1. post-titanite CaGe2O5, Cd_Ca center, 1 out of 4: r²SCAN substitution energy 4.64 eV
2. AuAg3In2 [P3m1], Cd substituting for Ag (site 4 of 6), 1 in 24: HISS DOS within ~0.4 eV of E_F 0.275 states/eV per atom